DFT results

## BaAgAuSnSe4 (space group C2), neutral Ag interstitial, 32-atom cell
PBEsol results
calculated gap between filled and empty levels: 0.000 eV